Computed values

Ni2PbBi [Amm2] by GGA-PBE => lattice parameter a 4.074 Å, lattice constant b 3.666 Å, c-axis lattice parameter 10.10 Å
ordered Hf0.5Ti0.5Si2 [Amm2], +1% strain applied along the [001] axis by GGA-PBEsol => lattice parameter a 3.593 Å, lattice constant b 3.575 Å, c-axis lattice parameter 14.02 Å, D_calc 6.246 g cm⁻³, avg. NN distance r_NN 2.519 Å, distance from titanium to the closest atom in its first coordination shell 2.591 Å